compound & space group & theory & result \\
\hline
Cu8Ga3La3 & No. 12 & DFT-r2SCAN & interband part of Im ε(ω) at a photon energy of 3 eV 11; interband part of Im ε(ω) at a photon energy of 5 eV 7.0 \\
Mg14ZnVO16 & Pmmm & r2SCAN+U & average Bader charge of Mg 1.74 e; average Bader charge of Zn 1.31 e; average Bader charge of V 1.45 e; average Bader charge of O -1.70 e \\
Cu5P & No. 12 & DFT-r2SCAN & average volume per atom 11.7 Å³ per atom \\
AlAs3Ba3 & No. 62 & r2SCAN+rVV10 & Ba 5p orbital occupancy per atom 6.0; centroid of the occupied Ba 5p PDOS (E_VBM = 0) -13.07 eV; Al 3p orbital occupancy per atom 2.0; As 4s orbital occupancy per atom 1.7; centroid of the occupied As 4s PDOS (E_VBM = 0) -9.47 eV; As 4p orbital occupancy per atom 4.6 \\
MgHgTe2 & P3m1 & r2SCAN+rVV10 & heat of formation -0.52 eV per atom \\
BaBi2Sn6 & No. 12 & r2SCAN+rVV10 & average Bader charge of Ba 1.22 e; average Bader charge of Sn -0.12 e; average Bader charge of Bi -0.26 e \\
BrClHRb & No. 8 & r2SCAN+rVV10 & average volume per atom 32.1 Å³ per atom \\
Au4Nb5Si4 & No. 87 & DFT-r2SCAN & interband part of Im ε(ω) at a photon energy of 0.5 eV 46; interband part of Im ε(ω) at a photon energy of 0.75 eV 44; interband part of Im ε(ω) at a photon energy of 1 eV 36; interband part of Im ε(ω) at a photon energy of 1.25 eV 32; interband part of Im ε(ω) at a photon energy of 1.5 eV 28; interband part of Im ε(ω) at a photon energy of 2 eV 20 \\